Simulation summary

(100) columbite O₂Ti surface, thickness t = 9.1 Å | r²SCAN | surface energy: 1.46 J m-2 [expt.: O2Ti (rutile, P42/mnm): mean surface energy = 2.2 J/m² (calorimetry)]
(100) orthorhombic CGe₂Si₃ surface in Imm2, #44, thickness t = 7.2 Å | PBE (remark: doubtful: it includes the strain energy of another functional's geometry) | surface energy: 0.99 J m-2
Mo in Im-3m, (110) surface, 6.7 Å film | r²SCAN (remark: doubtful: it includes the strain energy of another functional's geometry) | surface energy: 3.13 J m-2 [expt.: Mo (Im-3m): mean surface energy = 1.96 J/m² (solid-vapor, at the melting point)]
(112̄0) trigonal AlAs₂Ga surface in P3m1, #156, thickness t = 6.1 Å | PBEsol (remark: doubtful: it includes the strain energy of another functional's geometry) | surface energy: 0.73 J m-2